DFT results

HSE06 gives Ba2TiSnO6 in P4/mmm a theoretical energy gap of 3.22 eV.
GW (G0W0 from PBEsol) predicts that Ge$_2$SnSiO$_8$ in Pmmm, orthorhombic (-1% uniaxial strain along [001]) has a theoretical energy gap of 3.87 eV.
PBEsol+SOC predicts that CoNi5 in P2/m has a theoretical energy gap of 0.00 eV.
MS0 gives NiCa$_2$N$_2$ in C2/m, monoclinic a theoretical energy gap of 0.00 eV.